Computed values

ZrWS2 (Pmm2, no. 25); GFN1-xTB (tight binding) (remark: doubtful: it relaxed to a cell whose proportions differ from the given one's by over 8%); density of states N(E) averaged over approximately EF ± 0.4 eV 0.919 states/eV per atom
cobalt monoboride (Pnma, no. 62); r²SCAN+rVV10; density of states N(E) averaged over approximately EF ± 0.4 eV 0.290 states/eV per atom